Simulation summary

Formula; Case; Method; Remark; Thermodynamically stable charge state for all Fermi levels in the gap of amorphous In3GaZn2O8 [e]
an O vacancy near the interface of amorphous Al2O3 on amorphous In3GaZn2O8; 0.1 Å into the amorphous In3GaZn2O8 from interface 1, at a site bonded to 1 Al + 1 Ga + 1 In; HISS; "one site in one model; shallow levels aren't counted; a lower structure may be missing"; 2
an O vacancy with added H near the interface of amorphous HfO2 on amorphous In3GaZn2O8; 2.9 Å into the amorphous In3GaZn2O8 from interface 1; HSE; "one site in one model; shallow levels aren't counted; the passivant doesn't stay bonded at the defect; includes a wider rearrangement of the stack; its depth differs with its charge"; 3